PtSnO4, neutral tin monovacancy (V_Sn) in a sheet, 36 atoms per supercell
functional: r2SCAN
remark: doubtful: two programs disagree under PBEsol
total spin moment per cell: 4 Bohr magnetons
maximum atom-resolved spin moment: 0.409 Bohr magnetons

Ni2SiO4 (Fd-3m), C substituting for O, 12.5% C
functional: LDA+U
total spin moment per cell: 6 Bohr magnetons
maximum atom-resolved spin moment: 1.764 Bohr magnetons